Q: What does optB88-vdW//r2SCAN+rVV10 give for the reaction [C4H9S]* + Hf(NMe2)4 → NMe2* + [C4H9S]Hf(NMe2)3 (Hf(NMe2)4 = tetrakis(dimethylamido)hafnium) at a full inhibitor layer of butanethiol (bound by BuSH + OH* → C4H9S* + H2O; 5.2 per nm²), less one molecule per cell, on amorphous InGaZnO4 with 6.9 OH per nm² (1.16 nm² cell) (remark: not checked against measurements; one patch of a glass that a learned potential made; the slab has a lower form)?
A: The ΔE, separated reactants → adsorbed products is -0.05 eV and the reaction energy from the separated reactants to the separated products is 1.00 eV.

Task: estimate the PBE0-D3(BJ)//ωB97X-D3(BJ) result for dissociative electron ionisation of an isolated W(CO)3(N2) molecule into W(CO)3⁺, neutral N2 and 2 outgoing electrons (remark: not checked against measurements).
Answer: thermochemical threshold E_th(0 K) 9.24 eV

Q: What does RPBE on rescaled r2SCAN geometries give for the Ag_Cu–F_Cu defect pair in copper (Cu) (Fm-3m) (108-site supercell, 2.80 Å apart, on lattice sites 2.53 Å apart, sharing no host neighbours) (remark: the same calculation in r2SCAN missed its lab check on indium's pairs in Cu and Ag)?
A: The binding energy (positive for attraction) is 0.146 eV.

Q: What does ωB97M-V/SMD//B3LYP-D4 give for HF-induced Si–H bond breaking in the SiGe model cluster Si(GeH3)(SiH3)(OH)–H in water (3 additional explicit H₂O, etchant at 1 mol L⁻¹, associative reaction path) (remark: this method missed its lab check)?
A: The free energy of the pre-reaction complex with respect to the isolated reactants at 25 °C is 22.4 kJ mol⁻¹, the Gibbs free energy of the first transition state (Si-F bond formation and 2 H transfers) relative to the separated reactants at 25 °C is 58.3 kJ mol⁻¹, the Gibbs energy of the addition intermediate at 25 °C measured from the isolated reactants is 49.3 kJ mol⁻¹, the ΔG(TS2, Si–H cleavage + H transfer) vs. separated reactants at 25 °C is 68.0 kJ mol⁻¹ and the Gibbs energy ΔG of the post-reactive complex relative to the reactants at infinite separation (25 °C) is -71.9 kJ mol⁻¹.

Q: What does rev-vdW-DF2 give for SiMeCl3 adsorbed on bare Co(0001) (undissociated, 1.19 molecules/nm²) (remark: the same calculation in r2SCAN+rVV10 missed its lab check; at best metastable, as a reacted form is lower in r2SCAN+rVV10)?
A: The adsorption energy (negative if bound) is -0.47 eV.

Task: estimate the scalar-relativistic Hartree-Fock result for an isolated neutral Na–Re atom pair (lowest unrestricted SCF solution located) (remark: unlike r2SCAN's).
Answer: number of unpaired electrons (n_α − n_β) at r = 0.5 Å 4, number of unpaired electrons (n_α − n_β) at r = 1.5 Å 4, number of unpaired electrons (n_α − n_β) at r = 1.6 Å 4, number of unpaired electrons (n_α − n_β) at r = 2 Å 6, number of unpaired electrons (n_α − n_β) at r = 2.2 Å 6 and number of unpaired electrons (n_α − n_β) at r = 2.4 Å 6

Q: What does PBEsol (partly with r2SCAN force constants) + T-matrix and Boltzmann transport give for Fe at an interstitial site in c-boron nitride (q = +2, no scattering by free electrons or holes) (remark: the same calculation in r2SCAN missed its lab check on dopants that give free carriers; the defect's scattering is probably a little low; from a small supercell, whose images affect the defect strongly; rough, as an atom is too loosely held to be harmonic)?
A: The defect concentration for a 10% reduction in lattice thermal conductivity at 300 K is 1.5e+18 cm⁻³ and the defect concentration for a 50% reduction in lattice thermal conductivity at 300 K is 1.9e+19 cm⁻³.

Q: What does hybrid DFT (HSE06) give for Cr at the Zn position in wurtzite zinc oxide (charge +2, spin 1, about C3v symmetry, nucleus: O with 4 Zn at 1.94 to 1.99 Å, 3.79 Å from the atom with the most spin, mean of 6 alike)?
A: The principal component of A(¹⁷O) with the smallest absolute value is -0.24 MHz, the ¹⁷O HFC principal value A_ii (second largest in magnitude) is -0.32 MHz, the oxygen-17 hyperfine interaction tensor eigenvalue farthest from zero is -0.90 MHz and the core spin-polarisation contribution to A_iso(¹⁷O) is 0.04 MHz.

Q: What does scalar-relativistic r2SCAN give for an isolated pair of neutral He and Zn atoms (lowest electronic state found)?
A: The HOMO energy at 1.2 Å is -4.55 eV, the HOMO energy at 1.3 Å is -4.71 eV, the HOMO energy at 1.4 Å is -4.87 eV, the HOMO energy at 1.5 Å is -5.03 eV, the HOMO energy at 1.6 Å is -5.19 eV and the HOMO energy at 1.8 Å is -5.47 eV.

Task: estimate the rev-vdW-DF2 result for MoCp(CO)2(NO) adsorbed on Mo(110) (remark: some starts fell apart, so it may be short-lived).
Answer: change in zero-point vibrational energy (ZPVE) upon adsorption -0.07 eV, net atoms-in-molecules (AIM) charge of the adsorbate -2.84 e, adsorption-induced work function change at a coverage of one adsorbate per 1.75 nm² -0.53 eV and upper end of the adsorbate's harmonic vibrational spectrum 3159 cm-1

Task: estimate the PBEsol (partly with r2SCAN force constants) + T-matrix and Boltzmann transport result for C at an interstitial site in w-aluminum nitride (charge state -2, free-carrier scattering neglected, directionally averaged) (remark: the same calculation in r2SCAN missed its lab check on dopants that give free carriers; the defect's scattering is probably a little low; from a small supercell, whose images affect the defect strongly).
Answer: defect concentration for a 10% reduction in lattice thermal conductivity at 300 K 4.4e+18 cm⁻³ and defect concentration for a 50% reduction in lattice thermal conductivity at 300 K 5.8e+19 cm⁻³

Task: estimate the DD-RSH-CAM result for Pd at the Ge position in ordered Ge0.25Si0.75 (P-4m2) (alloy with ordered site occupancies) (remark: less sure for a partly filled d or f shell; this method missed its lab check).
Answer: (0/+1) CTL above the VBM 0.14 eV and (0/+1) CTL below the CBM 0.76 eV

Q: What does RPBE//rev-vdW-DF2 give for RuOF(ads) → RuF(ads) + O(ads) on Ru(0001) at a N precoverage of 5.9 nm⁻² (1.02 nm² surface supercell) (remark: this method puts whole depositions too far uphill)?
A: The reaction energy E_rxn, non-interacting separate adsorbates is -0.40 eV.

Q: What does r2SCAN+rVV10//rev-vdW-DF2 give for SiCl4 adsorbed on the (10-12) facet of NbSi2 with Si as the terminating layer (remark: the same calculation in rev-vdW-DF2 missed its lab check)?
A: The adsorption energy E_ads (negative = bound) is -0.41 eV and the formation energy w.r.t. HCl(g) + SiH4(g) + H2(g) is -3.74 eV.

Task: estimate the r2SCAN-D4//ωB97X-D3(BJ) result for the gas-phase dissociation SnH2Et → SnH2 + C2H5 (remark: not checked against measurements).
Answer: dissociation energy at 0 K 1.50 eV

Q: What does PBEsol on HSE06 geometries give for the model's 2 O atoms bonded to one Al and one Si in the amorphous HfO2 in a stack of Al-doped HfO2/SiO2 on Si(001) (remark: atoms' shifts narrowly missed their lab check; one small model of the interface; includes this model's interface dipole)?
A: The average initial-state O 1s XPS shift from the mean binding energy inside the amorphous SiO2 on the top side of the channel is -0.03 eV, the min. ΔE_B(O 1s) (initial state, relative to mean E_B inside amorphous SiO2 on the channel top surface) is -0.11 eV and the highest O 1s binding-energy shift in the initial-state approximation, referenced to the average inside the amorphous SiO2 on top of the channel is 0.05 eV.

Task: estimate the DFT (r2SCAN) result for C on W's site in WO3 (P21/c) (remark: the spin is unsure).
Answer: number of unpaired electrons (q = +2) 2, number of unpaired electrons (q = -2) 0.0 and C site-projected magnetic moment inside the PAW augmentation sphere, defect charge +2 0.00 μB

Q: What does harmonic transition-state theory on r2SCAN+rVV10//rev-vdW-DF2 give for Al(CH3)* + H* → Al* + CH4* on Al/Sc-terminated Al3Sc(111) (remark: the same calculation in rev-vdW-DF2 missed its lab check on barriers)?
A: The common logarithm of the rate constant of the forward reaction in s⁻¹ per site, at 200 °C and unit coverages is -9.2, the common logarithm of the rate constant of the forward reaction in s⁻¹ per site, at 300 °C and unit coverages is -5.3, the common logarithm of the rate constant of the forward reaction in s⁻¹ per site, at 400 °C and unit coverages is -2.5 and the log10(k_rev/s⁻¹) at 300 °C, per site at unit coverages is -2.8.

Task: estimate the r2SCAN-D4//ωB97X-D3(BJ) result for the gas-phase dissociative ionization e⁻ + Hdmpd → CH3CCHC(CH2)CH3 + CH3⁺ + 2 e⁻ (parent molecule: 2,4-dimethyl-1,3-pentadiene).
Answer: thermochemical threshold E_th(0 K) 13.80 eV

Q: What does RPBE-D3//r2SCAN+rVV10 give for HBr on hydroxylated β-Ga2O3(010) (5.8 terminal and 5.8 bridging OH per nm²) (coverage 0.73 per nm², reacted: split into Br (on Ga) and H (on O), 1 Br-H bond opened) (remark: not checked against measurements; other products may be lower)?
A: The energy change on reactive adsorption of the gas-phase molecule (negative if exothermic) is -1.38 eV.

Q: What does DFT (r2SCAN) give for an O atom (bonded to 1 Ga and 3 Zn; 3.84 Å from the defect) at an O vacancy (charge +2; the missing O was bonded to 2 In and 2 Zn; nearest metals Zn at 2.4 Å, In at 2.4 Å, In at 2.4 Å, Zn at 2.9 Å and Zn at 3.4 Å) in amorphous In-Ga-Zn-O (In:Ga:Zn = 1:1:4) (remark: such values missed their lab check; a learned potential made the glass)?
A: The electric quadrupole coupling constant C_Q of the O-17 nucleus is -3.87 MHz and the η (EFG) is 0.79.

Task: estimate the harmonic transition-state theory on RPBE//rev-vdW-DF2 result for the reaction SiH4* + F* → SiH3* + HF* on Si-terminated C54-TiSi2(111) (remark: a pose with a barely broken bond is lower; the barrier may be far too high, as the path may not begin at the reactant's lowest pose).
Answer: common logarithm of the rate constant of the forward reaction in s⁻¹ per site, at 200 °C and unit coverages -8.4, common logarithm of the rate constant of the forward reaction in s⁻¹ per site, at 300 °C and unit coverages -5.1 and common logarithm of the rate constant of the forward reaction in s⁻¹ per site, at 400 °C and unit coverages -2.9

Q: What does r2SCAN+rVV10 give for wurtzite GaN co-doped with Zn (16.7% of cation sites) and Ti (16.7% of cation sites) (zero stress, one Ga32Zn8Ti8N48 SQS supercell, coherent switching path through the planar layered-hexagonal structure)?
A: The mean anion–cation relative displacement is 1.258 Å and the anion effective charge Z_eff averaged over its displacement is -2.98 e.

Task: estimate the DFT (r2SCAN) result for C11b MoSi2(110) with a flat, clean surface ((1×1) surface cell) (remark: not checked against measurements).
Answer: electron interband reflection coefficient 0.00